gas-phase reaction Sn(C5Me5)2 → Sn(C5Me5) + C5Me5
functional: a collision-limit estimate on r²SCAN-D4//PBE0-D3(BJ)
remark: not checked against measurements
log10 of an upper bound on the high-pressure rate constant in s⁻¹ at 200 °C: -4.0
log10 of an upper bound on the high-pressure rate constant in s⁻¹ at 300 °C: 0.2
log10 of an upper bound on the high-pressure rate constant in s⁻¹ at 400 °C: 3.1

gas-phase reaction In(NMe2)2(OH) → In(NMe2)(OH) + NMe2
functional: a collision-limit estimate on ωB97M(2)//PBE0-D3(BJ)
remark: not checked against measurements
log10 of an upper bound on the high-pressure rate constant in s⁻¹ at 300 °C: -1.6
log10 of an upper bound on the high-pressure rate constant in s⁻¹ at 400 °C: 1.6